DFT results

Within rev-vdW-DF2//r2SCAN+rVV10, an inhibitor layer of 1-octanethiol (bound by OctSH → C8H17S* + ½ H2) on pristine Mo(110) (1.54 nm² cell) (remark: r2SCAN+rVV10 missed its lab check on layers' densities and losses) is found to have a saturation coverage (until sites run out or further molecules gain over 2.0 eV less than the first) of 5.9 molecules per nm².
Within r2SCAN+rVV10, an inhibitor layer of chlorotrimethylsilane (bound by SiMe3Cl → SiC3H9* + Cl*) on pristine TiN(100) (1.78 nm² cell) (remark: this method missed its lab check on layers' densities and losses; its electronic state is in doubt) is found to have a saturation coverage (until sites run out or further molecules gain over 0.5 eV less than the first) of 2.2 molecules per nm².
Within ωB97M-V//r2SCAN+rVV10, an inhibitor layer of benzaldehyde (bound by benzaldehyde → benzaldehyde*) on amorphous HfO2 surface bearing 6.7 OH groups per nm² (1.19 nm² cell) (remark: r2SCAN+rVV10 missed its lab check on layers' densities and losses; one more molecule would fit; one patch of a glass that a learned potential made; this layer may not form) is found to have a saturation coverage (until sites run out or further molecules gain over 0.5 eV less than the first) of 0.8 molecules per nm².
Within optB88-vdW//r2SCAN+rVV10, an inhibitor layer of ethanethiol (bound by EtSH + NH2* → C2H5S* + NH3) on amorphous Si3N4 with surface densities of 4.3 NH2 and 4.3 NH per nm² (1.16 nm² cell) (remark: r2SCAN+rVV10 missed its lab check on layers' densities and losses; one patch of a glass that a learned potential made; the slab has a lower form; this layer may not form) is found to have a saturation coverage (until sites run out or further molecules gain over 0.6 eV less than the first) of 3.4 molecules per nm².
Within r2SCAN+rVV10, an inhibitor layer of aniline (bound by aniline → C6H6N* + H*, opening a bond of the surface) on Si(100) (2×1) reconstructed surface with every dimer atom capped by one H (1.18 nm² cell) (remark: this method missed its lab check on layers' densities and losses; this layer may not form) is found to have a saturation coverage (until sites run out or further molecules gain over 0.5 eV less than the first) of 3.4 molecules per nm².
Within optB88-vdW//r2SCAN+rVV10, an inhibitor layer of 3-hexyne (bound by hexyne + H* → C6H11*) on amorphous TiO2 surface bearing 4.1 OH groups per nm² (1.46 nm² cell) (remark: r2SCAN+rVV10 missed its lab check on layers' densities and losses; one patch of a glass that a learned potential made; sensitive to the site) is found to have a saturation coverage (until sites run out or further molecules gain over 0.7 eV less than the first) of 2.7 molecules per nm².
An inhibitor layer of 1-hexene (bound by BuCHCH2 + H* → C6H13*) on amorphous SiO2 surface bearing 4.1 OH groups per nm² (1.45 nm² cell) was studied in rev-vdW-DF2//r2SCAN+rVV10 (remark: r2SCAN+rVV10 missed its lab check on layers' densities and losses; one patch of a glass that a learned potential made; the slab has a lower form; this layer may not form), where its saturation coverage (until sites run out or further molecules gain over 0.6 eV less than the first) equals 3.4 molecules per nm².
Within rev-vdW-DF2//r2SCAN+rVV10, an inhibitor layer of C6H6 (bound by C6H6 → C6H6*) on pristine Ru(0001) (1.57 nm² cell) (remark: r2SCAN+rVV10 missed its lab check on layers' densities and losses) is found to have a saturation coverage (until sites run out or further molecules gain over 1.2 eV less than the first) of 2.5 molecules per nm².